Computed values

When Fe2GeO4 (Fd-3m) is measured, the density is 5.51 g/cm³ (spinel, X-ray density, natural brunogeierite). When spinel iron(II) orthogermanate is calculated with r²SCAN+U, the ρ is 5.50 g cm⁻³ and the decomposition energy (negative if stable) is -43 meV/atom. When YBiCoO6 (#2) is calculated with r²SCAN+U+rVV10, the ρ is 6.37 g cm⁻³ and the decomposition energy (negative if stable) is 55 meV/atom. We ran r2SCAN on NiNa$_2$KO$_2$ (I4/mmm) and found that its ρ is 3.01 g cm⁻³, its decomposition energy (negative if stable) is 18 meV/atom and its cohesive energy is 3.44 eV/atom. When PtCo$_2$Sc (P4mm) is calculated with r2SCAN, the ρ is 10.15 g cm⁻³, the decomposition energy (negative if stable) is 117 meV/atom, the cohesive energy is 5.33 eV/atom and the N(E$_F$) is 0.65 per eV per atom. We ran r2SCAN on ErCoGe (P63mc) and found that its ρ is 9.23 g cm⁻³, its decomposition energy (negative if stable) is 72 meV/atom and its N(E$_F$) is 0.34 per eV per atom. We ran r²SCAN+rVV10 on Al$_3$CdSb$_5$ (P3m1) and found that its ρ is 4.90 g cm⁻³, its decomposition energy (negative if stable) is 59 meV/atom, its cohesive energy is 3.07 eV/atom and its N(E$_F$) is 0.11 per eV per atom. When VGaIn$_2$O$_6$ (P$\bar{6}$m2) is calculated with r2SCAN, the ρ is 6.37 g cm⁻³, the decomposition energy (negative if stable) is 35 meV/atom and the cohesive energy is 5.01 eV/atom. When ScB$_3$O$_6$ (R3) is calculated with r2SCAN, the ρ is 3.63 g cm⁻³, the decomposition energy (negative if stable) is 203 meV/atom and the cohesive energy is 6.64 eV/atom. When HfVO3 (R-3) is calculated with r²SCAN+U, the ρ is 7.78 g cm⁻³ and the decomposition energy (negative if stable) is 61 meV/atom. When Hf$_3$Te (C2/m) is calculated with r2SCAN, the ρ is 10.16 g cm⁻³, the decomposition energy (negative if stable) is 177 meV/atom, the cohesive energy is 5.60 eV/atom and the N(E$_F$) is 0.87 per eV per atom. We ran r²SCAN+rVV10 on AgZn3ScSe5 (C2221) and found that its ρ is 5.11 g cm⁻³, its decomposition energy (negative if stable) is 96 meV/atom and its cohesive energy is 3.51 eV/atom. When FeSrAsO (P2$_1$/m) is calculated with r2SCAN, the ρ is 5.51 g cm⁻³, the decomposition energy (negative if stable) is -11 meV/atom and the cohesive energy is 4.60 eV/atom. As measured, FeTe (P4/nmm) has a density of 6.8 g/cm³ and a cohesive energy of 650 kJ/mol (heats of formation). When ferrous telluride (Cmme) is calculated with r²SCAN+rVV10, the ρ is 6.06 g cm⁻³ and the cohesive energy is 3.82 eV/atom. We ran r²SCAN+rVV10 on BiCu3SnS4 (Cm) and found that its ρ is 5.14 g cm⁻³, its decomposition energy (negative if stable) is 175 meV/atom and its cohesive energy is 3.63 eV/atom. When MnLi$_{12}$O$_7$ (R$\bar{3}$m) is calculated with r²SCAN+U, the ρ is 2.52 g cm⁻³ and the decomposition energy (negative if stable) is 3 meV/atom. When Na$_2$BaMnP$_2$O$_8$ (P$\bar{3}$m1) is calculated with r²SCAN+U, the ρ is 3.97 g cm⁻³ and the decomposition energy (negative if stable) is 2 meV/atom. We ran r²SCAN+U on Fe2RuO6 (P42/mnm) and found that its ρ is 5.47 g cm⁻³, its decomposition energy (negative if stable) is 33 meV/atom and its N(E$_F$) is 0.20 per eV per atom. When Al$_2$PtCa (Cmcm) is calculated with r2SCAN, the ρ is 6.01 g cm⁻³, the decomposition energy (negative if stable) is -24 meV/atom, the cohesive energy is 4.67 eV/atom and the N(E$_F$) is 0.38 per eV per atom. We ran r2SCAN on AgNiSr (I4/mmm) and found that its ρ is 6.06 g cm⁻³, its decomposition energy (negative if stable) is 251 meV/atom, its cohesive energy is 3.05 eV/atom and its N(E$_F$) is 0.63 per eV per atom. When AlSi (P2/c) is calculated with r2SCAN, the ρ is 2.48 g cm⁻³, the decomposition energy (negative if stable) is 88 meV/atom, the cohesive energy is 4.04 eV/atom and the N(E$_F$) is 0.24 per eV per atom. In experiments on ZnSnSb2 (I-42d), the density is 5.752 g/cm³ (chalcopyrite, X-ray). When ZnSnSb2 (I-42d) is calculated with r²SCAN+rVV10, the ρ is 5.72 g cm⁻³, the decomposition energy (negative if stable) is -41 meV/atom and the cohesive energy is 2.77 eV/atom. When Pt2CrTiO6 (Pm) is calculated with r²SCAN+U, the ρ is 8.98 g cm⁻³, the decomposition energy (negative if stable) is 43 meV/atom and the N(E$_F$) is 0.11 per eV per atom. When AlFe$_2$Sb (P$\bar{6}$m2) is calculated with r²SCAN+rVV10, the ρ is 6.56 g cm⁻³, the decomposition energy (negative if stable) is 189 meV/atom, the cohesive energy is 4.07 eV/atom and the N(E$_F$) is 0.51 per eV per atom. We ran r2SCAN on MoY$_2$O$_5$ (Immm) and found that its ρ is 5.76 g cm⁻³, its decomposition energy (negative if stable) is 273 meV/atom, its cohesive energy is 6.51 eV/atom and its N(E$_F$) is 0.10 per eV per atom. When Bi2PN (P-62m) is calculated with r²SCAN+rVV10, the ρ is 7.55 g cm⁻³, the decomposition energy (negative if stable) is 357 meV/atom, the cohesive energy is 3.19 eV/atom and the N(E$_F$) is 0.39 per eV per atom. When Bi$_2$SO$_5$ (P$\bar{1}$) is calculated with r²SCAN+rVV10, the ρ is 7.62 g cm⁻³, the decomposition energy (negative if stable) is 26 meV/atom and the cohesive energy is 4.26 eV/atom. We ran r2SCAN on MnTa$_4$C$_5$ (R$\bar{3}$m) and found that its ρ is 13.07 g cm⁻³, its decomposition energy (negative if stable) is 76 meV/atom, its cohesive energy is 7.80 eV/atom and its N(E$_F$) is 0.34 per eV per atom. When Ba2CuZrN3 (Pmma) is calculated with r²SCAN+rVV10, the ρ is 5.60 g cm⁻³, the decomposition energy (negative if stable) is 83 meV/atom and the cohesive energy is 5.19 eV/atom. We ran r2SCAN on FeMnGe$_2$ (Imm2) and found that its ρ is 7.19 g cm⁻³, its decomposition energy (negative if stable) is 55 meV/atom, its cohesive energy is 3.98 eV/atom and its N(E$_F$) is 0.41 per eV per atom. When LaAu3Zn5 (P4/mmm) is calculated with r2SCAN, the ρ is 10.72 g cm⁻³, the decomposition energy (negative if stable) is 40 meV/atom, the cohesive energy is 2.82 eV/atom and the N(E$_F$) is 0.33 per eV per atom. When LiAg2VO4 (P21/c) is calculated with r2SCAN, the ρ is 5.34 g cm⁻³, the decomposition energy (negative if stable) is 18 meV/atom and the cohesive energy is 4.59 eV/atom. We ran r2SCAN on Fe$_4$GeO$_8$ (R3m) and found that its ρ is 5.03 g cm⁻³, its decomposition energy (negative if stable) is 100 meV/atom and its cohesive energy is 5.10 eV/atom.